Computed values

- Pb2BiI (R-3m): MACE-MPA-0 (machine-learned potential) elastic constant C44 14.66 GPa, Poisson's ratio (Hill average) 0.337, longitudinal speed of sound in a polycrystal 2.310 km/s, transverse speed of sound in a polycrystal 1.145 km/s, elastic Debye temperature 112.7 K